{"compound": "underdense amorphous InGaZnO4 of density 4.75 g/cm³", "system": "O atom (bonded to 1 In, 1 Ga and 1 Zn; 2.80 Å from the defect) at interstitial H (charge -1; as a hydroxyl; nearest metals Zn at 2.5 Å, Zn at 2.5 Å, Zn at 3.2 Å, Ga at 3.6 Å and In at 3.6 Å)", "method": "r2SCAN", "remark": "such values missed their lab check; a learned potential made the glass; metals trap two of the electrons, and in HSE06 such forms are almost never as stable as charge +1", "¹⁷O quadrupole coupling C_Q (eQV_zz/h) [MHz]": 3.79, "η_Q": 0.17}